Computed values

When PbBeSnTe3 (Imm2) is calculated with MACE-MPA-0 (machine-learned potential), the E_f is -0.13 eV/atom.

When triclinic Ag2 Ba1 Hf1 S3 Se1 (P1, No. 1) is calculated with DFT-PBEsol, the E_f is -1.10 eV/atom.

When tetragonal Mg1 Rh1 Zr2 (P4mm, No. 99) is calculated with PET-OMAD-S (machine-learned potential), the E_f is -0.38 eV/atom.

We ran AM05 on ZrPd2Zn (I4/mmm) and found that its E_f is -0.68 eV/atom.

We ran DFT-r2SCAN on hexagonal TiB2 and found that its E_f is -1.12 eV/atom. Measurements on it find a formation enthalpy of -323.8 kJ/mol (298 K).

When rhombohedral Ba3 O8 Ta2 (R-3m, No. 166) is calculated with DFT-r2SCAN, the E_f is -3.23 eV/atom.

When tetragonal Ga1 Hf1 Zn1 Zr1 (I-4m2, No. 119) is calculated with PET-OMAD-S (machine-learned potential), the E_f is -0.41 eV/atom.

When cubic In1 Ta3 (Pm-3n, No. 223) is calculated with DFT-HSE06, the E_f is 0.07 eV/atom.

We ran DFT-HSE06 on Cd2SnGeP4 (I-4) and found that its E_f is -0.16 eV/atom.

When Ir3Zn (P-6m2) is calculated with RPA@PBEsol (remark: doubtful: it includes the strain energy of another functional's geometry), the E_f is -0.04 eV/atom.

When Cu3PS4 (I-42m) is calculated with MS0, the E_f is -0.25 eV/atom.

When monoclinic Cr1 Fe1 Mn2 Ti2 (C2/m, No. 12) is calculated with vdW-DF-cx (remark: doubtful: it includes the strain energy of another functional's geometry), the E_f is -0.23 eV/atom.

When Li2TlSbBr6 (R-3) is calculated with DFT-r2SCAN, the E_f is -1.27 eV/atom.

We ran DFT-HSE06 on monoclinic Se1 Sn1 Te1 Zn1 (Pm, No. 6) and found that its E_f is -0.40 eV/atom.

When tetragonal Ag1 Ga2 Na1 Te4 (I-4, No. 82) is calculated with AM05, the E_f is -0.37 eV/atom.

We ran rev-vdW-DF2 on orthorhombic Sb2 Te5 (Fdd2, No. 43) (remark: doubtful: it includes the strain energy of another functional's geometry) and found that its E_f is 0.10 eV/atom.

When trigonal Hf2 Se4 Ta1 Te2 (P3m1, No. 156) is calculated with BEEF-vdW, the E_f is -0.94 eV/atom.

When tetragonal Al6 Cu1 La2 Si1 (P4mm, No. 99) is calculated with DFT-HSE06, the E_f is -0.48 eV/atom.

When hexagonal C1 Ru1 Ti1 W1 (P-6m2, No. 187) is calculated with SevenNet-l3i5 (machine-learned potential), the E_f is -0.36 eV/atom.

We ran PET-OMat-S (machine-learned potential) on Sn5S2Se2Te (R3m) and found that its E_f is -0.40 eV/atom.

When tetragonal Ni2 Pd1 Pt1 (P4/mmm, No. 123) is calculated with RPA@PBEsol (remark: doubtful: it includes the strain energy of another functional's geometry), the E_f is -0.09 eV/atom.

When tetragonal Ga2 La1 Sc2 (I4/mmm, No. 139) is calculated with SG4, the E_f is -0.52 eV/atom.

When tetragonal As2 Hf1 (P4/nmm, No. 129) is calculated with DFT (LDA) (remark: doubtful: it includes the strain energy of another functional's geometry), the E_f is -0.80 eV/atom.

When trigonal Pb1 Si1 Te3 (P-31m, No. 162) is calculated with DFT (LDA), the E_f is -0.15 eV/atom.

When cubic F6 Sc1 Zr1 (Fm-3m, No. 225) is calculated with DFT-r2SCAN, the E_f is -3.92 eV/atom.

We ran r2SCAN+rVV10 on tetragonal Al1 Rh2 Ta1 (P4/mmm, No. 123) and found that its E_f is -0.85 eV/atom.

We ran DFT (LDA) on tetragonal In1 Mg1 Ni2 (P4/mmm, No. 123) (remark: doubtful: it includes the strain energy of another functional's geometry) and found that its E_f is -0.21 eV/atom.

We ran MACE-MPA-0+D3(BJ) (machine-learned potential) on rhombohedral P1 Si1 (R-3m, No. 166) and found that its E_f is -0.17 eV/atom. Experiment gives P1 Si1 (Cmc21) a formation enthalpy of -61.9 kJ/mol (298 K).

When triclinic As2 Nb5 P4 Ta1 (P1, No. 1) is calculated with DFT (LDA) (remark: doubtful: it includes the strain energy of another functional's geometry), the E_f is -0.95 eV/atom.

We ran DFT-HSE06 on AgZnSbO4 (I-4) and found that its E_f is -1.01 eV/atom.

When hexagonal N3 Ta1 Ti1 V1 (P-6, No. 174) is calculated with r2SCAN+SOC, the E_f is -1.33 eV/atom.

We ran DFT-HSE06 on rhombohedral Cd2 Mg1 Se4 Zn1 (R3m, No. 160) and found that its E_f is -0.94 eV/atom.